crystal	symmetry	theory	remark	result
gallium hafnium oxide Ga2HfO3	P21/c, #14	r2SCAN	-	density 7.25 g/cm³; signed distance to the hull of all other phases (positive above) 51 meV/atom; cohesive energy per atom 5.87 eV atom⁻¹; Fermi-level density of states 0.05 per eV per atom
GaTiN	Cmcm	r2SCAN	-	density 5.76 g/cm³; signed distance to the hull of all other phases (positive above) 66 meV/atom; cohesive energy per atom 5.33 eV atom⁻¹; Fermi-level density of states 0.34 per eV per atom
Al3Sn2F17	P-1	r2SCAN	-	density 3.48 g/cm³; signed distance to the hull of all other phases (positive above) 45 meV/atom; cohesive energy per atom 4.72 eV atom⁻¹
MgCo	Fd-3m	PBEsol+DMFT at 600 K with a fixed double counting	-	magnetic-ion contribution to the states at the poorer edge of the DMFT gap (0 if there is no gap or a wide band sets it) 0.00 %; mean long-time local moment on cobalt in dynamical mean-field theory 0.40 μ_B
LiBa2Al(BF4)2F6	R3, #146	G0W0 from r2SCAN, before the exciton	-	calculated fundamental gap from G0W0 without electron–hole interaction 12.69 eV
yttrium copper ruthenium oxide YCu3Ru4O12	Im-3, #204	r2SCAN+U	the magnetic order is undecided	maximum atomic magnetic moment μ_max 1.03 μ_B; saturation magnetic polarisation J_s 0.45 T; absolute value of the spin polarization at E_F 100 %; min(E_non-FM) − E_FM -5 meV per magnetic atom
TaPtCu	Ama2	r2SCAN	-	density 16.37 g/cm³; signed distance to the hull of all other phases (positive above) 42 meV/atom; cohesive energy per atom 6.27 eV atom⁻¹; Fermi-level density of states 0.35 per eV per atom
barium manganese iron sulfide BaMnFeS4	C2/m, #12	r2SCAN	-	compression modulus 38 GPa
tin niobium fluoride SnNbF6	I4/mmm, #139	r2SCAN+rVV10	-	density 4.42 g/cm³; signed distance to the hull of all other phases (positive above) 99 meV/atom; cohesive energy per atom 4.84 eV atom⁻¹
InAlSe2S	P3m1, #156	r2SCAN+rVV10	-	density 4.59 g/cm³; signed distance to the hull of all other phases (positive above) 72 meV/atom; cohesive energy per atom 3.83 eV atom⁻¹
gadolinium tantalum oxide Gd2TaO5	Pnma, #62	r2SCAN	-	volume 14.1 Å³/atom
OsSbTe	P21, #4	r2SCAN+rVV10	-	net magnetization 0.00 μB per atom
YSc3Fe6Si2	P3m1	r2SCAN	-	compression modulus 119 GPa
Mn2Co4Ga intermetallic	P63/mmc, #194	r2SCAN	-	formation energy -0.08 eV atom⁻¹
Zr5FeAu2 intermetallic	Cmcm, #63	r2SCAN	-	density 9.36 g/cm³; signed distance to the hull of all other phases (positive above) 60 meV/atom; cohesive energy per atom 5.32 eV atom⁻¹; Fermi-level density of states 0.84 per eV per atom
Ba4Sb2O9	C2/c, #15	HSE06	-	calculated energy gap 2.85 eV
ZrTiGe2N5	P21/m, #11	r2SCAN	-	formation energy -0.91 eV atom⁻¹
YV6W	Pmmn	r2SCAN	the magnetic order is undecided	net magnetization 0.00 μB per atom
cobalt manganese selenide Co4MnSe8	F-43m, #216	r2SCAN	-	density 6.08 g/cm³; signed distance to the hull of all other phases (positive above) 44 meV/atom; cohesive energy per atom 3.64 eV atom⁻¹; Fermi-level density of states 0.17 per eV per atom
Ca3Pm3Tl2ON	P4mm	r2SCAN+rVV10	-	compression modulus 71 GPa
ZnZrTe3	P21/m	r2SCAN+rVV10	-	volume 30.2 Å³/atom
calcium manganese iron oxide CaMn8Fe15O32	P-1, #2	r2SCAN+U	-	calculated energy gap 0.00 eV
yttrium silver copper oxide Y2AgCuO4	Amm2, #38	r2SCAN	-	volume 13.1 Å³/atom
Ge2TcO6	P-31m, #162	r2SCAN	-	spin-spiral energy gain over the lowest collinear state 0.2 meV per magnetic atom